Computed values

DD-PBE0 on HSE06 geometries gives Hg on the Si site (HgSi) in quartz (silicon dioxide) (space group P3$_{2}$21, #154) (charge +1, spin 3/2, about C1 symmetry, nucleus: Si with 4 O at 1.60 to 1.67 Å, 1.67 Å from the atom with the most spin) (remark: a lower, rearranged state exists; the ground state is unsure; the isotropic part lacks core polarization) an A$_{iso}$(²⁹Si) of 11.8 MHz and a ²⁹Si anisotropic HFCC A$_{aniso}$ (A∥ = A$_{iso}$ + 2A_aniso) of -0.27 MHz.
HSE06 predicts that the Si–C complex (SiN–CN) in beta-silicon nitride (space group P6$_{3}$/m, #176) (charge -1, spin 1/2, on the N site with 3 Si at a mean 1.73 Å and the N site with 3 Si at a mean 1.73 Å, about C1 symmetry, nucleus: Si with 3 N at 1.73 to 1.76 Å and 1 Si at 2.11 Å, with the most spin) (remark: this charge is never the stable one; the isotropic part lacks core polarization) has an A$_{iso}$(²⁹Si) of -102 MHz and a ²⁹Si anisotropic HFCC A$_{aniso}$ (A∥ = A$_{iso}$ + 2A_aniso) of -12.4 MHz.
HSE06 predicts that the Co–In complex (Co$_{i}$–In$_{Si}$) in diamond cubic silicon (space group Fd$\bar{3}$m, #227) (charge 0, spin 1, about C3v symmetry, nucleus: Si with 4 Si at 2.33 to 2.39 Å and 1 Co at 2.46 Å, 2.46 Å from the atom with the most spin, mean of 3 alike) (remark: the isotropic part lacks core polarization) has an A$_{iso}$(²⁹Si) of -6.24 MHz and a ²⁹Si anisotropic HFCC A$_{aniso}$ (A∥ = A$_{iso}$ + 2A_aniso) of 0.68 MHz.
r2SCAN on HSE06 geometries predicts that O on C's site next to Sc on Si's site in 4H-SiC (space group P63mc) (4H polytype, charge 0, spin 1/2, on the hexagonal site of C and the quasi-cubic site of Si, about C1 symmetry, nucleus: Si with 4 C at 1.87 to 1.89 Å, 2.92 Å from the atom with the most spin) (remark: the isotropic part lacks core polarization) has an A$_{iso}$(²⁹Si) of -51.0 MHz and a ²⁹Si anisotropic HFCC A$_{aniso}$ (A∥ = A$_{iso}$ + 2A_aniso) of -3.46 MHz.
r2SCAN on HSE06 geometries gives the Ga–Ga complex (GaSi–GaSi) in zinc-blende Si$_{0.5}$Ge$_{0.5}$ (an ordered alloy, charge -1, spin 1/2, about C2v symmetry, nucleus: Si with 4 Ge at 2.40 Å, 6.05 Å from the atom with the most spin, mean of 2 alike) (remark: the cell is far too small for this state; the isotropic part lacks core polarization) an A$_{iso}$(²⁹Si) of -7.02 MHz and a ²⁹Si anisotropic HFCC A$_{aniso}$ (A∥ = A$_{iso}$ + 2A_aniso) of -3.06 MHz.
r2SCAN on HSE06 geometries predicts that Mg on Al's site next to Si on Al's site in α-Al2O3 (space group R-3c) (charge -1, spin 1/2, about C1 symmetry, nucleus: Si with 3 O at 1.69 to 1.74 Å, part of the defect and with the most spin) (remark: this charge is never the stable one; the isotropic part lacks core polarization) has an A$_{iso}$(²⁹Si) of -2452 MHz and a ²⁹Si anisotropic HFCC A$_{aniso}$ (A∥ = A$_{iso}$ + 2A_aniso) of -48.8 MHz.
PBEsol on HSE06 geometries gives the O–Si complex (O$_{i}$–Si$_{Zr}$) in monoclinic zirconium oxide (charge +1, spin 1/2, about C1 symmetry, nucleus: Si with 6 O at 1.73 to 1.87 Å, part of the defect, 1.85 Å from the atom with the most spin) (remark: the isotropic part lacks core polarization) an A$_{iso}$(²⁹Si) of 16.1 MHz and a ²⁹Si anisotropic HFCC A$_{aniso}$ (A∥ = A$_{iso}$ + 2A_aniso) of -0.41 MHz.
HSE06 gives F on O's site next to Ti on Hf's site in HfSiO4 (space group I41/amd) (charge -1, spin 1, about Cs symmetry, nucleus: Si with 4 O at 1.60 to 1.63 Å, 3.51 Å from the atom with the most spin) (remark: the isotropic part lacks core polarization) an A$_{iso}$(²⁹Si) of -3.38 MHz and a ²⁹Si anisotropic HFCC A$_{aniso}$ (A∥ = A$_{iso}$ + 2A_aniso) of -0.36 MHz.
PBEsol on HSE06 geometries predicts that the H–Si complex (H$_{i}$–Si$_{Hf}$) in ferroelectric orthorhombic hafnium dioxide (charge 0, spin 1/2, about C1 symmetry, nucleus: Si with 3 O at 1.64 to 1.66 Å and 1 H at 1.88 Å, part of the defect and with the most spin) (remark: this charge is never the stable one; the electron may be partly the host's own; the isotropic part lacks core polarization) has an A$_{iso}$(²⁹Si) of -1041 MHz and a ²⁹Si anisotropic HFCC A$_{aniso}$ (A∥ = A$_{iso}$ + 2A_aniso) of -50.7 MHz.